Simulation summary

TaVSn2 [Imm2] was studied in r2SCAN+D3(BJ), where its DOS within ~0.4 eV of EF equals 0.610 states/eV per atom and its VSn–TaSn mixing energy (P6/mmm endmembers as reference) equals 22.77 meV per atom. Zn2Hg2BeSe5 [I-4m2] was studied in HSE03, where its calculated direct gap Eg,dir equals 1.194 eV. Within HSE06 hybrid DFT, ordered ZnS0.25Te0.75 [R3m] is found to have a calculated direct gap Eg,dir of 1.419 eV. Within PET-MAD-S 1.6 (machine-learned potential), In5Sb3Se3 [Pmm2] is found to have a bulk modulus of 26 GPa. Within HSE06 hybrid DFT, CuRb5SbAs [R3m] is found to have a formation energy from the elements of -0.37 eV/atom. Within PET-OMAD-S (machine-learned potential), Ca3Sr3As4P2 [P-62m] is found to have a Voigt–Reuss–Hill shear modulus of 25.51 GPa, a Young's modulus E in the Hill approximation of 64.72 GPa, an elastic stiffness constant C11 of 76.01 GPa, an elastic stiffness constant C12 of 32.48 GPa, an elastic stiffness constant C13 of 29.56 GPa and an elastic stiffness constant C33 of 84.07 GPa. Within DFT (PBEsol), AuSrP [P-6m2] is found to have a bulk modulus of 74 GPa. RuBaSb [P4/nmm] was studied in r2SCAN meta-GGA, where its average volume per atom equals 28.6 Å³ per atom.